Computed values

Compound & Space group & System & Theory & Result \\
\hline
rhombohedral GaScAl$_{2}$O$_{6}$ & No. 146 & (0001) in-plane biaxial strain of -2% & PET-MAD-S 1.6 (machine-learned potential) & strain-induced change in total energy 12.40 meV/atom; ⟨σ$_{∥}$⟩ (tension positive) -10.77 GPa \\
vacancy-ordered double perovskite cesium hexachloroplatinate(IV) & - & +1.5% biaxial strain in the (001) plane & DFT-PBEsol & strain-induced change in total energy 0.569 meV/atom; ⟨σ$_{∥}$⟩ (tension positive) 0.277 GPa \\
Ta3SbO10 & Pmm2 & +2.4% uniaxial strain along [001], other dimensions held & PET-OMAD-S (machine-learned potential) & strain-induced change in total energy 8.520 meV/atom; uniaxial stress (+ tensile, − compressive) 8.011 GPa \\
monoclinic Si$_{8}$C$_{7}$Ge & No. 6 & uniaxially strained by +1.5% along [010] & PET-OMAD-S (machine-learned potential) & strain-induced change in total energy 2.679 meV/atom; uniaxial stress (+ tensile, − compressive) 4.984 GPa \\
Nb3V2CN4 & Amm2 & +4.5% biaxial strain in the (010) plane & PET-MAD-S 1.6 (machine-learned potential) & strain-induced change in total energy 81.88 meV/atom; ⟨σ$_{∥}$⟩ (tension positive) 27.90 GPa \\
trigonal Au$_{2}$BiScO$_{4}$ & No. 164 & +1.5% equibiaxial strain in (0001), other strain components zero & SevenNet-l3i5 (machine-learned potential) & strain-induced change in total energy 4.141 meV/atom; ⟨σ$_{∥}$⟩ (tension positive) 2.621 GPa \\
rhombohedral BaCeO$_{2}$F$_{2}$ & No. 160 & (10$\bar{1}$0) in-plane biaxial strain of +0.5% & DFT-PBE & strain-induced change in total energy 0.155 meV/atom; ⟨σ$_{∥}$⟩ (tension positive) 0.485 GPa \\
Ba2SrPbHf4O12 & I4/mmm & -2.4% uniaxial strain along [100], other dimensions held & DFT-r2SCAN & strain-induced change in total energy 8.748 meV/atom; uniaxial stress (+ tensile, − compressive) -8.164 GPa \\
ZrV4N5 & Immm & +2.4% uniaxial strain along [100] & MACE-MPA-0 (machine-learned potential) & strain-induced change in total energy 3.707 meV/atom; uniaxial stress (+ tensile, − compressive) 5.245 GPa \\
rhombohedral WSSe & No. 160 & (0001) in-plane biaxial strain of +1.5% & GFN1-xTB (tight binding) & strain-induced change in total energy 5.374 meV/atom; ⟨σ$_{∥}$⟩ (tension positive) 3.200 GPa \\
monoclinic ordered Hf$_{0.625}$Zr$_{0.375}$N & No. 8 & uniaxially strained by -3% along [010] & PET-OMAD-S (machine-learned potential) & strain-induced change in total energy 10.66 meV/atom; uniaxial stress (+ tensile, − compressive) -10.01 GPa \\
trigonal ordered ZnSe$_{0.5}$Te$_{0.5}$ & No. 156 & +1.5% equibiaxial strain in (11$\bar{2}$0), other strain components zero & DFT-PBE & strain-induced change in total energy 3.751 meV/atom; ⟨σ$_{∥}$⟩ (tension positive) 1.611 GPa \\